According to r²SCAN, TaPd$_{4}$Pt$_{4}$ (I4/mmm, No. 139) has a CIE L* of 82, an a* value of 2, a CIELAB b* of -2 and a C* (CIELAB color) of 3.

According to r2SCAN+U, VSb3(PO4)4 (Pm) has an electron band mass of 19.00 m_0.

At the r²SCAN level, La$_{3}$AgIn$_{2}$ (P4/mmm, No. 123) shows a lanthanum 5d density of states at the Fermi energy per eV per lanthanum atom of 0.89, a lanthanum 4f density of states at the Fermi energy per eV per lanthanum atom of 0.089, a silver 4d density of states at the Fermi energy per eV per silver atom of 0.058, an indium 5s density of states at the Fermi energy per eV per indium atom of 0.035 and an indium 5p density of states at the Fermi energy per eV per indium atom of 0.34.

According to r²SCAN, AgAuZn (P6$_{3}$/mmc, No. 194) has a formation energy per atom of -0.17 eV per atom.

According to r²SCAN, Ir$_{2}$Si (Fm$\bar{3}$m, No. 225) has a wavelength of the dip in R(λ) of 440 nm and a R at the reflectance dip of 36 %.

At the r²SCAN level, Ni$_{3}$GeS (Pmc2$_{1}$, No. 26) shows a CIE L* of 78, an a* value of -2, a CIELAB b* of 2 and a C* (CIELAB color) of 2.

At the r²SCAN level, Y5CuW8O32 (C2) shows a formation energy per atom of -2.76 eV per atom.

According to r²SCAN, Ba$_{4}$Ir$_{3}$Ag (Pm, No. 6) has a formation energy per atom of -0.21 eV per atom.

At the r²SCAN level, Ta$_{3}$Mn$_{4}$Ga (P4/mmm, No. 123) (remark: metallic, and in good metals electrons carry most of the heat) shows a Pugh's ductility index (B/G) of 1.88, a longitudinal wave speed c$_{L}$ of 5.03 km/s, a transverse elastic wave velocity v$_{t}$ of 2.81 km/s, a mean sound velocity v$_{m}$ of 3.13 km/s, a Debye temperature of 381 K and a lower limit of lattice thermal conductivity of 0.99 W/(m·K).

According to r2SCAN+rVV10, LiAgI$_{2}$Br$_{6}$ (P$\bar{1}$, No. 2) has a calculated lowest direct bandgap of 0.16 eV and a calculated E$_{g}$^SOC of 0.06 eV.

According to r²SCAN, Fe2Rh5Ir2 (P-1) has a nearest-neighbour bond length d(Fe–Rh) of 2.64 Å and a nearest-neighbour bond length d(Rh–Ir) of 2.64 Å.

At the r²SCAN level, BaCO$_{3}$ (C2/c, No. 15) shows an energy above the convex hull of 28 meV/atom, a cohesive energy (E$_{coh}$) of 6.06 eV per atom and a density of 4.11 g/cc. In the lab, BaCO3 (Pnma) shows a density of 4.3 g/cm³ (288 K).

According to r2SCAN+rVV10, La$_{6}$GeAs$_{3}$Cl$_{2}$ (C2/m, No. 12) has a real part of the dielectric constant at a wavelength of 633 nm of 4.3 and an ε″(633 nm) of 5.2.

At the r2SCAN+rVV10 level, C$_{30}$H$_{40}$CoN$_{6}$ (P$\bar{1}$, No. 2) shows a volume of 8.8 A^3/atom.

At the r2SCAN+rVV10 level, C$_{16}$H$_{20}$FeN$_{14}$S$_{2}$ (P$\bar{1}$, No. 2) shows an electron band mass of 22.00 m_0.

According to r²SCAN, C15 Laves phase CeMg$_{2}$ (Fd$\bar{3}$m, No. 227) has a R(450 nm) of 53 %, a R(550 nm) of 60 %, a R(633 nm) of 68 % and a R(650 nm) of 68 %.

According to r2SCAN+rVV10 shifted to the HSE06 gap, Ca$_{2}$LaPaBi$_{4}$ (P2/m, No. 10) has a calculated offset of the absorption onset above the band gap of 0.03 eV, an optical absorption edge at 10 μm⁻¹ (direct transitions only) of 1.03 eV, a direct absorption coefficient at 589 nm of 42 per μm and an ideal solar cell efficiency for a 0.5 μm thick absorber with direct absorption only of 11.1 %.

At the r²SCAN level, TlAg$_{6}$F$_{12}$ (R$\bar{3}$, No. 148) shows an electron band mass of 7.20 m_0.

At the r2SCAN+rVV10 level, C$_{12}$H$_{24}$CaCl$_{2}$N$_{6}$O$_{7}$ (C2, No. 5) shows an electron occupation of the 1s subshell per hydrogen atom of 0.5, an occupied H 1s band center relative to the valence band maximum of -6.69 eV, an electron occupation of the 3p subshell per chlorine atom of 5.7 and an occupied Cl 3p band center relative to the valence band maximum of -1.68 eV.

At the r²SCAN level, YNiSn2 (Immm) shows a CIE L* of 77, an a* value of 1, a CIELAB b* of 2 and a C* (CIELAB color) of 3.

At the r2SCAN+rVV10 level, Cu$_{2}$CdGeTe$_{2}$Se$_{2}$ (C2, No. 5) shows an electron band mass of 0.06 m_0.

At the r²SCAN level, Mg$_{2}$Au$_{8}$Sb (C2/m, No. 12) shows a volume of 18.2 A^3/atom.

According to r²SCAN, Ni$_{2}$PtGa (P4/mmm, No. 123) has a D(E$_{F}$) with spin-orbit interaction of 0.49 per eV per atom.

At the HSE06 level, Tl$_{4}$CaCd$_{3}$F$_{12}$ (Im$\bar{3}$m, No. 229) shows a calculated electronic band gap of 5.38 eV.